crystal  symmetry  case  functional  remark  result  lab value
rhombohedral Pr₂NiIr₃  R3̄m  -  r2SCAN meta-GGA  -  K0 175 GPa  -
sudburyite (palladium antimonide)  P6₃/mmc  -  r2SCAN+rVV10  -  net magnetic moment μ 0.00 μB per atom  -
hexagonal Ta₄AlC₃  P6₃/mmc  -  DFT (PBEsol)  -  mass per unit volume 12.95 g cm⁻³; energy above the lowest-energy combination of other phases 0 meV per atom; D(EF) 0.34 per eV per atom  density 13.2 g/cm³ (β (413 MAX phase), theoretical density from lattice parameters)
orthorhombic silver thioarsenate (Ag₃AsS₄)  Pmn2₁  substitutional chromium on the arsenic site  r2SCAN, against HSE06's band edges  -  donor level below the CBM 0.99 eV; defect acceptor level above the valence band edge 1.01 eV; deepest defect transition level, from the nearer of the VBM and CBM 0.57 eV  -
cubic nickel germanate (Ni₂GeO₄)  Fd3̄m  neutral oxygen vacancy, under oxygen-rich conditions  r2SCAN meta-GGA  -  defect formation energy 3.98 eV  -
monoclinic Ge₂Te₃  C2/m  -  r2SCAN+D4  -  K0 10 GPa  -
hexagonal PuPt₅  P6/mmm  -  r2SCAN meta-GGA  -  formation energy -0.68 eV/atom  PuPt5 (phase not stated): formation enthalpy -265 kJ/mol (298 K, Knudsen effusion mass spectrometry)
SrNi2BiSb  P21/m  -  r2SCAN meta-GGA  -  net magnetic moment μ 0.00 μB per atom  -
hexagonal LuPtP  P6̄m2  -  r2SCAN meta-GGA  -  formation energy -1.42 eV/atom  -
monoclinic Al₂SnO₅  C2/c  -  HSE06 hybrid DFT  -  computed bandgap 4.00 eV  -
monoclinic FeCoSi₂(110) surface  P2₁  -  r2SCAN meta-GGA  -  surface energy σ 2.23 J/m2  -
ErPtP  P-6m2  -  r2SCAN meta-GGA  -  K0 143 GPa  -
orthorhombic Pt₂Cu₅Ge  Pbam  -  r2SCAN meta-GGA  -  mass per unit volume 12.57 g cm⁻³; energy above the lowest-energy combination of other phases 15 meV per atom; cohesion energy 4.52 eV/atom; D(EF) 0.36 per eV per atom  -
ilmenite-type MgGeO3  R-3  -  r2SCAN meta-GGA  -  elongation of the crystal's equilibrium form 1; particle flatness (Wulff model) 1.29; area fraction of the dominant facet family in the Wulff shape 23 %; average surface energy of the equilibrium crystal shape 1.411 J/m2; formation energy of a 5 nm nanoparticle -2.235 eV/atom; sphericity of the equilibrium crystal shape 0.95  -
NbPd15Se32  P1  -  r2SCAN meta-GGA  -  formation energy -0.32 eV/atom  -
orthorhombic SrPtIn₄(112) surface  Cmcm  -  r2SCAN meta-GGA  -  r2SCAN molecular adsorption energy of N₂ -0.23 eV  -
rhombohedral MgMnTi₂O₆  R3  -  r2SCAN meta-GGA  -  net magnetic moment μ 0.00 μB per atom  -
rhombohedral La₄Ti₃O₁₂  R3̄  -  DFT (PBEsol)  -  formation energy -3.43 eV/atom  -
cubic Nb₆RuZn(111) surface  Pm3̄  -  r2SCAN meta-GGA  -  surface energy σ 2.53 J/m2  -
weberite-type Sm₃TaO₇  Cmcm  -  HSE06 hybrid DFT  4f levels left out  computed bandgap 5.16 eV  -
Li2Se2  P-1  interstitial H  the study of a defect (r2SCAN, against HSE06's band edges)  -  defect formation energy at mid-gap under the most favorable growth conditions 1.62 eV  -
AgCd2GaS4  Pmn21  -  r2SCAN+rVV10  -  shear modulus 18 GPa; Young's modulus (Y) 48 GPa  -
tetragonal BaNi₂P₂(103) surface  I4/mmm  spin polarisation off  r2SCAN meta-GGA  -  vacuum work function 3.53 eV  -
tetragonal ordered CuIn₀.₅Al₀.₅S₂  I4̄  -  HSE06+D3  -  atomic volume 19.3 A^3/atom  -